Computed values

Task: estimate the r2SCAN meta-GGA result for a (001) slab of InGaTe (I41md).
Answer: E_surf 0.42 J m⁻²

Q: What does r²SCAN, against HSE06's band edges give for a hydrogen interstitial defect in KSr4(BO3)3 (Ama2)?
A: The position of the defect's donor level below E_CBM is 2.29 eV, the ionisation energy of the defect's deepest level with respect to the closer band edge is 2.29 eV, the acceptor CTL w.r.t. VBM is 3.70 eV and the E_f(H_i⁺) at the VBM referenced to H2(g) is -1.95 eV.

Task: estimate the r²SCAN with the RPA's correction result for the neutral yttrium vacancy in YAg4Al2 (I4/mmm).
Answer: yttrium vacancy energy E_vac with the random-phase approximation (RPA) correction 2.80 eV

Task: estimate the r2SCAN meta-GGA result for the neutral copper vacancy in wurtz-stannite Cu2ZnSiS4.
Answer: ΔM_tot per vacancy 0.00 μ_B

Task: estimate the the study of a defect (r²SCAN+rVV10, against HSE06's band edges) result for a potassium interstitial defect in Sn3S4 (C2/m).
Answer: defect formation enthalpy at mid-gap EF under the growth conditions most favourable to the defect 0.39 eV and ΔEf of the interstitial (EF at mid-gap, μ of the pure element) -1.98 eV

Q: What does r2SCAN meta-GGA give for Bi2Fe2Al2O9 (Pbam)?
A: The formation energy per atom is -2.08 eV atom⁻¹.

Task: estimate the the study of adsorption in BEEF-vdW (on RPBE's structures) result for a (110) slab of Hf3Ge (P42/n).
Answer: BEEF-vdW ensemble spread of the H* binding energy 0.09 eV

Q: What does r2SCAN meta-GGA give for a (211) slab of HfRuBi (F-43m)?
A: The E_surf is 1.24 J m⁻².